DFT results

Calculations on Cu₂In₂Sr (I4/mmm) with BLYP yield a density of electronic states g(E) within roughly 0.2 eV on either side of the Fermi level of 0.544 states/eV per atom.

Calculations on H₂I₄LiRb (I222) with DFT (r2SCAN) (remark: without LO-TO splitting) yield a highest Γ-point phonon frequency of 772 cm⁻¹.

With MS-B86bl, we obtain for CuHfP₂ (P4/nmm) a V/N of 14.6 A^3/atom.

With DFT (r2SCAN), we obtain for AlNTiV (P-6m2) a phonon contribution to the basal-plane electrical resistivity at room temperature of 33.96 μΩ-cm, a phonon resistivity ρph parallel to c at room temperature of 116.8 μΩ-cm, an EPC constant λ of 0.595 and an electronic mean free path at room temperature of 3.389 nm.

With DFT (r2SCAN), we obtain for Ba₂Cd₂Cu₂S₅ (C2/m) ([001] axis strained uniaxially by +1%) a unit cell dimension a of 14.72 Å, a b-axis lattice constant of 4.097 Å, a c-axis length of 9.298 Å, a density of 5.103 g/cm3, a mean distance to the closest neighbouring atom of 2.527 Å and a minimum first-shell coordination distance d_min of Cu of 2.284 Å.

Calculations on CuGaSrZn (R3m) with HISS yield a density of electronic states g(E) within roughly 0.2 eV on either side of the Fermi level of 0.489 states/eV per atom and an average electron speed at the Fermi level of 5.635 10⁵ m/s.

Calculations on TaMo8 (I4/mmm) (at 3 GPa) with DFT (r2SCAN) yield a V/N of 15.7 A^3/atom.

Calculations on KLuTe₂ (R-3m) with DFT (PBEsol) yield an average ε∞ of 7.016 and a directionally averaged long-wavelength refractive index of 2.649.

Experimentally, unstrained Mn3Ge (phase not stated) has a band gap of 0 eV (a metal, no gap). With PBEsol+DMFT, we obtain for Mn3Ge (I4/mmm) (+1% biaxial strain in the (100) plane) (remark: not the ground state) a calculated bandgap of 0.00 eV.

Calculations on Hg2Mg2Se3Te (P-4m2) with DFT (PBEsol) yield a calculated minimum direct energy gap of 0.198 eV.

Calculations on GePTe₃ (R-3) with r²SCAN+D3(BJ) (remark: doubtful: it relaxed to a cell whose proportions differ from the given one's by over 8%) yield a calculated bandgap of 0.63 eV.

When Al2S3 (P61) is measured, the band gap is 4.1 eV. With r²SCAN+rVV10, we obtain for Al2S3 (P3m1) a calculated bandgap of 2.29 eV.

Calculations on AsCu₃Te₄ (I-42m) ([100] axis strained uniaxially by -2%) with DFT (PBEsol) yield a density of electronic states g(E) within roughly 0.2 eV on either side of the Fermi level of 0.387 states/eV per atom, an E(ε) − E(0) of 1.299 meV per atom and a uniaxial normal stress (compression negative) of -0.774 GPa.

With LDA (VWN), we obtain for Au₂Ge₂Y (I4/mmm) a density of electronic states g(E) within roughly 0.2 eV on either side of the Fermi level of 0.265 states/eV per atom.

With DFT (LDA), we obtain for Co₂CrNi₂ (C2/m) (remark: doubtful: it includes the strain energy of another functional's geometry) an E_f of 0.06 eV per atom.

With rVV10, we obtain for Pt₂S₂SeTe (Pm) (applied [010]–[100] shear of +0.75%) (remark: without LO-TO splitting) a highest Γ-point phonon frequency of 277 cm⁻¹.

With rVV10, we obtain for Hg₂MgSe₄Zn (R3m) ([0001] axis strained uniaxially by +1.6%) an E(ε) − E(0) of 1.251 meV per atom and a uniaxial normal stress (compression negative) of 0.892 GPa.

Calculations on PbSe₂Te₃Zn₄ (C2/m) with PET-MAD-S 1.6 (machine-learned potential) yield a lowest ω_opt(Γ) (< 0 if imaginary) of -80.36 cm⁻¹.

Calculations on TaN (tantalum nitride) (I4₁md) (under biaxial strain of +1.6% in the (001) plane) with evGW0@PBEsol yield a calculated minimum direct energy gap of 1.101 eV.

With HSEsol, we obtain for CoCuAg8 (Cmmm) (on the lattice of CoCuPt8) a net magnetic moment μ of 0.19 μB per atom.

With DFT (r2SCAN), we obtain for Ag₅AuTi₂ (Cmmm) an E_f of 0.02 eV per atom.

With hybrid DFT (HSE06), we obtain for ordered Si₀.₅Ge₀.₃Sn₀.₂ (R3m) (remark: doubtful) a calculated bandgap of 0.24 eV.

Calculations on FeRuScZr (F-43m) (under biaxial strain of -0.75% in the (001) plane) with DFT (PBEsol) yield a density of electronic states g(E) within roughly 0.2 eV on either side of the Fermi level of 0.737 states/eV per atom, an average electron speed at the Fermi level of 4.045 10⁵ m/s, an E(ε) − E(0) of 1.822 meV per atom and an average in-plane normal stress (+ tensile, − compressive) of -2.625 GPa.

Calculations on B₄Ni₃Rh₃Sc₂ (Cmmm) with hybrid DFT (HSE06) yield a density of electronic states g(E) within roughly 0.4 eV on either side of the Fermi level of 0.266 states/eV per atom, a VRH shear modulus G of 127.0 GPa, a Hill Young's modulus EH of 321.5 GPa, a maximum zone-centre vibrational frequency of the computational cell of 773.5 cm⁻¹, a Poisson's ratio (Voigt–Reuss–Hill average) of 0.266 and a polycrystalline longitudinal sound velocity of 7.301 km s⁻¹.